First-principles data

Compound; Symmetry; Case; experimental value; Method; Remark; Result
rock salt lead selenide; Fm-3m; -; smallest direct gap = 0.29 eV (rocksalt, 300 K); HSE06; -; calculated minimum vertical band gap 0.552 eV
InAl2As2Sb(100) surface; Imm2; 8.4 Å thick film; -; LDA; -; CBM depth below vacuum 4.11 eV
ordered Na0.5Li0.5Cl(110) surface; P4/mmm; 10.7 Å thick film; -; r²SCAN; doubtful: it includes the strain energy of another functional's geometry; surface formation energy 0.17 J/m²
GaBP2; P3m1; (11-20) surface, 7.0 Å film; -; PBE; -; CBM depth below vacuum 4.23 eV
ordered Ta0.125Nb0.875N; Pmm2; -; -; SevenNet-l3i5 (machine-learned potential); -; "Hill shear modulus 158.7 GPa; VRH Young's modulus 405.5 GPa; isotropic Poisson ratio (VRH) 0.278"
NaInS2; R-3m; -; band gap = 2.3 eV; B3LYP; -; calculated band gap Eg 3.14 eV
NbW3(010) surface; Cmmm; 6.7 Å thick film; -; PBEsol; -; surface formation energy 3.40 J/m²
La3LuO6; Cm; neutral lutetium self-interstitial (Lu(i)), cell size N_atoms = 30; -; PBE+D3(BJ); -; "calculated maximum gap around the Fermi energy 2.724 eV; calculated energy gap between occupied and unoccupied states 0.000 eV"